DFT results

harmonic transition-state theory on r²SCAN+rVV10//rev-vdW-DF2 run on surface reaction cyclo[C(C(C)(CH3))CHCC(CH2)CHCH](a) → cyclo[C(C(C)(CH3))CCC(CH2)CHCH](a) + H(a) on the Ru(0001) facet (remark: the same calculation in rev-vdW-DF2 missed its lab check on barriers) finished: log10 of the forward rate constant in s⁻¹ at 200 °C = 3.8, log10 of the forward rate constant in s⁻¹ at 300 °C = 5.6, log10 of the forward rate constant in s⁻¹ at 400 °C = 6.8, log10 kb (s⁻¹ per site, unit coverages) at 300 °C = 7.2